First-principles data

- clean, dimerized Si0.5Ge0.5(100) with p(2x2) dimer buckling, surface Si atom (bonded to H, 2 Si and Ge; 0.7 Å below the adsorbate-free surface's top heavy atom) beside intact adsorbed SiHMe3, surface coverage 0.82 nm⁻²: r2SCAN ΔSCF on r2SCAN+rVV10 geometries (remark: its lab check passed, but had no case like this; one random arrangement of the alloy) Si 2p3/2 core ionization energy (relative to the vacuum level of the surface with no adsorbate, calibrated using one experimental peak) 104.71 eV, E_B(Si 2p3/2) − E_B(substrate Si 2p3/2) 0.50 eV, initial-state term of ΔE_B(Si 2p3/2) relative to the substrate line 0.45 eV, ΔBE_final(Si 2p3/2) vs. substrate peak 0.05 eV
- adsorbate-free β-Si3N4(0001), surface Si atom (bonded to H and 3 N; 0.2 Å below the adsorbate-free surface's top heavy atom; one of 2 alike) beside reacted Si2H6 (split into SiH2 (on N and Si), H (on Si) and SiH3 (on N and Si)), surface coverage 0.67 nm⁻²: HSE06 ΔSCF on r2SCAN+rVV10 geometries (remark: its lab check passed, but had no case like this; the surface is metastable, as it has a lower form; other products may be lower) Si 2p3/2 core ionization energy (relative to the vacuum level of the surface with no adsorbate, calibrated using one experimental peak) 106.93 eV, E_B(Si 2p3/2) − E_B(substrate Si 2p3/2) 0.12 eV